Calculated properties

rev-vdW-DF2 gives Hf3SSe2Te3 (P3m1, no. 156) a formation enthalpy of -1.1 eV atom⁻¹.

PBE+D3 gives Cs2SnGeBrCl5 (Pmmm, no. 47) a V/N of 33 Å³/atom.

PBEsol gives the (010) surface of B4N3P (Cm) (4.1 Å film) a specific surface energy of 1.2 J/m^2.

PBE gives PtNiGeSi (P2_1, no. 4) a V/N of 14 Å³/atom.

r²SCAN predicts that SrAlGe (P-6m2, no. 187) has a formation enthalpy of -0.6 eV atom⁻¹.

rSCAN gives a two-dimensional crystal of Cr2Si2Te5S a total magnetic moment per atom of 0.6 μ_B/atom.

PBEsol predicts that GaAlNAs (R3m) has a DOS within ~0.2 eV of E_F of 0.149 states/eV per atom.

PBEsol predicts that orthorhombic Sb2O3 (0 0 1) (Pccn, no. 56) (5.4 Å film) has an electron affinity χ of 5.5 eV.